Simulation summary

At the r²SCAN level, Na3La9O3(BO3)8 [P-62m] shows a net spin moment of 0.00 Bohr magnetons per atom.

According to r²SCAN, BiGaO₃ [R3m] has a net spin moment of 0.00 Bohr magnetons per atom.